First-principles data

## orthorhombic YCaRbTe3 (Cmcm)
PBE results
theoretical density: 4.098 g/cm3
mean NN distance: 3.128 angstrom
unit cell dimension a: 4.733 angstrom
cell parameter along the b axis: 16.75 angstrom
cell length c: 12.21 angstrom
mean separation ⟨d⟩ between rubidium and its 13 closest neighbors: 4.246 angstrom

## BiSbSe3, sheet, two layers, parallel, Se over Se
r2SCAN results
remark: doubtful: it includes the strain energy of another functional's geometry
interlayer binding energy of the bilayer: -0.006 J m⁻²

## TiNiCo2Si2 (Pmc21), 1 + 1 superlattice
PET-OMat-S (machine-learned potential) results
mean atomic volume: 12.2 Å^3/atom

## rhombohedral Ni3SeS (R32), 2/2 SL
PBE results
remark: doubtful: it includes the strain energy of another functional's geometry
E_form: -0.28 eV/atom

## tetragonal GaAlCdS4 (I-4), 1/1 SL
PBEsol results
remark: doubtful
directional harmonic mean hole mass ⟨1/mh*⟩⁻¹: 1.912 m_e

## tetragonal SnPbSeTe (P4/mmm)
PET-MAD-S 1.6 (machine-learned potential) results
mean atomic volume: 31.4 Å^3/atom

## trigonal VWSeSTe2 (P3m1), 2/2 SL
vdW-DF-C09 results
magnetic moment: 0.13 Bohr magnetons per atom

## hexagonal AgBaAs (P63/mmc)
PET-MAD-S 1.6 (machine-learned potential) results
C44: 29.19 GPa
Poisson's ratio (Voigt–Reuss–Hill average): 0.232
polycrystalline P-wave velocity: 3.840 km s⁻¹
shear sound speed (polycrystalline): 2.268 km s⁻¹
θD^el: 247.0 K

## tetragonal PtPd (P4/mmm), 3/3 SL
revPBE results
remark: doubtful
DOS within ~0.4 eV of EF: 1.635 states/eV per atom

## orthorhombic Sn5PbLaCa (Pmm2), 1/1 SL
PBEsol results
mean separation ⟨d⟩ between lanthanum and its 12 closest neighbors: 3.371 angstrom

## rhombohedral RuFeBi2O6 (R3), 1/1 SL
SevenNet-0 (machine-learned potential) results
Hill-averaged shear modulus GH: 27.11 GPa
Young's modulus E in the Hill approximation: 73.46 GPa
highest phonon frequency at q = 0 for the cell used in the calculation: 507.3 cm^-1
Poisson's ratio (Voigt–Reuss–Hill average): 0.355
polycrystalline P-wave velocity: 3.775 km s⁻¹
shear sound speed (polycrystalline): 1.790 km s⁻¹

## Hg4TeSSe2 (P3m1), 1 + 1 superlattice
PBEsol results
bulk modulus: 49 GPa